Simulation summary

## monoclinic CoFeP4 (P2/m, #10), Sb at the P position (Sb(P)) (next to 2 Co, 1 Fe and 1 P), 1 in 16
r²SCAN results
density of states within about 0.4 eV of the Fermi energy: 0.143 states/eV per atom
degree of spin polarisation around EF: 30.04 %
cell spin magnetic moment: 2 Bohr magnetons
largest single-site spin moment (m_max): 0.866 Bohr magnetons

## rhombohedral Ga6PtHf (R-3m, #166), neutral Hf interstitial (Hf(i)), 32-atom cell
r²SCAN results
density of states within about 0.4 eV of the Fermi energy: 0.318 states/eV per atom

## orthorhombic Al4Ni3Co (Pmmm, #47), Cu at the Co position (Cu(Co)), 1 in 4
HSE results
density of states within about 0.4 eV of the Fermi energy: 0.321 states/eV per atom

## Fe2P-type Pd2Ge
GGA-PBEsol results
density of states within about 0.4 eV of the Fermi energy: 0.237 states/eV per atom

## orthorhombic Cu3SbS4 (Pmn21, #31), Hg at the Cu position (Hg(Cu)) (site 1 of 2), 1 in 12
HSE results
density of states within about 0.4 eV of the Fermi energy: 0.285 states/eV per atom

## BaCa2Mg (C2/m), La substituting for Ba, 1 in 8
r²SCAN+SOC results
density of states within about 0.4 eV of the Fermi energy: 1.042 states/eV per atom

## hexagonal zirconium monophosphide
r²SCAN results
density of states within about 0.4 eV of the Fermi energy: 0.301 states/eV per atom

## Rb2PdAgF6 (I4/mmm), neutral Ag interstitial, 30-atom cell
HSE results
remark: doubtful: the run may have ended in a false, metastable or unconverged electronic or spin state
density of states within about 0.4 eV of the Fermi energy: 0.115 states/eV per atom

## tetragonal W2LaSi2C (P4/mmm, #123), Al at the Si position (Al(Si)), 1 in 8
GGA-PBEsol results
density of states within about 0.4 eV of the Fermi energy: 0.456 states/eV per atom

## cubic Cu5Pd5B2 (F-43m, #216), C at the B position (C(B)), 1 in 4
GGA-PBEsol results
density of states within about 0.4 eV of the Fermi energy: 0.319 states/eV per atom

## Ru2Co2CuAl5 (P4/mmm), neutral Ru-on-Al antisite (next to 6 Al, 4 Cu and 4 Ru), 40-atom cell
HSE12s results
density of states within about 0.4 eV of the Fermi energy: 0.241 states/eV per atom

## tetragonal AlPd9Zr2 (P4/mmm, #123), Ta at the Zr position (Ta(Zr)), 1 in 4
GGA-PBEsol results
density of states within about 0.4 eV of the Fermi energy: 0.177 states/eV per atom